Simulation summary

[DFT (PBEsol)] trigonal Zn7MgO8 [P3m1], neutral interstitial hydrogen (H_i), simulation box of 48 atoms: maximum atomic displacement in the host lattice = 0.860 Å
[DFT (r2SCAN)] β-lithium arsenate, neutral interstitial lithium (Li_i), simulation box of 32 atoms: maximum atomic displacement in the host lattice = 0.343 Å
[DFT (PBEsol)] trigonal VHfN2 [P3m1], neutral interstitial nitrogen (N_i), +2.4% biaxial strain in the (0001) plane, 36-atom supercell: maximum atomic displacement in the host lattice = 0.661 Å
[DFT (PBEsol)] trigonal Ge2SiC [P3m1], neutral germanium vacancy (V_Ge) (next to 1 C), simulation box of 32 atoms: maximum atomic displacement in the host lattice = 0.586 Å
[PBE+D3(BJ)] trigonal SnTaSe4 [P-3m1], neutral interstitial copper (Cu_i), simulation box of 24 atoms: maximum atomic displacement in the host lattice = 0.327 Å
[DFT (PBEsol)] L12 Fe3Ge, neutral interstitial nitrogen (N_i), simulation box of 32 atoms: maximum atomic displacement in the host lattice = 0.059 Å
[DFT (PBE)] L12 Ru3Nb, neutral interstitial oxygen (O_i), simulation box of 32 atoms: maximum atomic displacement in the host lattice = 0.181 Å
[DFT (PBEsol)] rhombohedral MnS (manganese(II) sulfide) [R-3m], neutral interstitial hydrogen (H_i), simulation box of 28 atoms: maximum atomic displacement in the host lattice = 0.533 Å
[DFT (r2SCAN)] tetragonal ZnBa2Ge2O7 [P-42_1m], neutral interstitial germanium (Ge_i), simulation box of 24 atoms: maximum atomic displacement in the host lattice = 1.454 Å
[DFT (PBE)] rhombohedral Na2ClBr [R-3m], neutral interstitial sodium (Na_i), simulation box of 28 atoms: maximum atomic displacement in the host lattice = 0.478 Å
[DFT (PBE)] monoclinic SnSi4Ge5 [Cm], neutral interstitial lithium (Li_i), simulation box of 30 atoms: maximum atomic displacement in the host lattice = 0.096 Å
[DFT (PBEsol)] rhombohedral MgHfO3 (magnesium hafnate) [R3c], neutral interstitial oxygen (O_i), simulation box of 40 atoms: maximum atomic displacement in the host lattice = 0.631 Å
[rev-vdW-DF2] hexagonal VMoTe4 [P-6m2], neutral interstitial oxygen (O_i), simulation box of 24 atoms: maximum atomic displacement in the host lattice = 0.123 Å
[DFT (PBEsol)] theta-TaN [P-6m2], neutral C interstitial, under -1% of biaxial strain in the (0001) plane, 36-atom cell: maximum atomic displacement in the host lattice = 0.737 Å
[DFT (PBEsol)] tetragonal ZrNbO4 [P-4m2], neutral oxygen vacancy (V_O) (4-fold site), -2.4% biaxial strain in the (001) plane, 24-atom supercell: maximum atomic displacement in the host lattice = 0.405 Å
[DFT (PBEsol)] tetragonal Zn4RbAs3 [P4/mmm], neutral interstitial hydrogen (H_i), simulation box of 32 atoms: maximum atomic displacement in the host lattice = 0.742 Å